First-principles data

TlSc(SeO4)2 [P-3m1]; DFT (r2SCAN); ΔE$_f$: -1.43 eV per atom
ZnY$_2$Se$_4$ [Fd$\bar{3}$m]; HSE06+D3; ΔE$_f$: -1.76 eV per atom
Ba3TiTc2O9 [P63/mmc]; DFT (r2SCAN); ΔE$_f$: -2.75 eV per atom
CsCl-type RbI; DFT (r2SCAN); ΔE$_f$: -1.70 eV per atom [experiment: RbI (Fm-3m): formation enthalpy = -328.7 kJ/mol, or -1.703 eV/atom (298 K)]
Sr2MgMnO5 [Amm2]; r2SCAN+U; ΔE$_f$: -2.66 eV per atom
PtO$_2$ [I4/m]; r2SCAN+rVV10; ΔE$_f$: -0.58 eV per atom [experiment: PtO2 (phase not stated): formation enthalpy = -134 kJ/mol, or -0.464 eV/atom (298 K)]
BiAu$_2$Sr$_2$ [P4/mbm]; DFT (PBE); ΔE$_f$: -0.76 eV per atom
ReGd$_2$O$_5$ [P4/n]; DFT (r2SCAN); ΔE$_f$: -3.02 eV per atom
Li2Ga2Te3 [C2/m]; r2SCAN+D4; ΔE$_f$: -0.69 eV per atom
NiCaC$_2$ [Cc]; DFT (r2SCAN); ΔE$_f$: -0.27 eV per atom
ordered Ti$_3$Ga$_{0.5}$Al$_{0.5}$ [P$\bar{6}$m2]; DFT (PBE); ΔE$_f$: -0.30 eV per atom
KAs4O6(N3) [P6/mmm]; r2SCAN+rVV10; ΔE$_f$: -1.02 eV per atom
RbAgSe [P-6m2]; r2SCAN+rVV10; ΔE$_f$: -0.79 eV per atom
MnZnS$_2$ [I$\bar{4}$2d]; DFT (r2SCAN); ΔE$_f$: -1.04 eV per atom
Ta2Ni9Zn [R-3m]; DFT (r2SCAN); ΔE$_f$: -0.25 eV per atom
Ni2F5 [C2/c]; DFT (PBE); ΔE$_f$: -1.58 eV per atom